DFT results

Formula & Symmetry & Case & Theory & Remark & Migration barrier for 3D diffusion without ZPE correction [eV] & 3D diffusion barrier with r2SCAN zero-point correction [eV] \\
\hline
MoN & Pnma & Br migration by the interstitial mechanism, at rest Br takes a site of N and pushes that atom out & PBEsol on rescaled r2SCAN geometries & not checked against measurements; the small cell strains the interstitial, raising its energy; the small cell strains the saddle, raising its energy; one hop wasn't confirmed by a DFT saddle, so a barrier may be higher; a lower path may have been missed & 5.16 & 5.15 \\